Calculated properties

Crystal	Symmetry	Method	Wannier-Mott exciton radius [Å]	Exciton binding energy E_b (Wannier–Mott model) [eV]
kesterite ZnCu2SiTe4	-	the Wannier-Mott model (on r²SCAN's masses and permittivity)	69.7	0.010
chalcopyrite GaCuS2	I-42d	the Wannier-Mott model (on r²SCAN's masses and permittivity)	30.4	0.032
tetragonal WHgO4	I4_1/a	the Wannier-Mott model (on r²SCAN's masses and permittivity)	5.9	0.243
hexagonal HgO	-	the Wannier-Mott model (on r²SCAN's masses and permittivity)	3.2	0.396